DFT results

B4 magnesia / PET-OMAD-S (machine-learned potential) / energy relative to the P42/mnm phase -29.98 meV per atom
rock-salt ZnO in Fm-3m / DFT-LDA (remark: doubtful: it includes the strain energy of another functional's geometry) / energy relative to the P42/mnm phase 70.26 meV per atom
zinc blende beryllia / r²SCAN (remark: doubtful: it includes the strain energy of another functional's geometry) / energy relative to the P42/mnm phase -8.98 meV per atom
face-centered cubic tantalum metal / PW91 (remark: doubtful: it includes the strain energy of another functional's geometry) / energy relative to the P42/mnm phase 239.0 meV per atom